gaseous CrO2(OH)(OtBu)⁺, doublet, cation of: (tert-butoxo)(hydroxo)dioxochromium by ωB97X-D3(BJ) (remark: the ion is at best metastable) => shortest Cr–O bond length (central atom to ligand) 1.528 angstrom, longest Cr–O distance from the central atom to a ligand 1.860 angstrom, minimum O-Cr-O angle 106 deg, maximum O-Cr-O angle 114 deg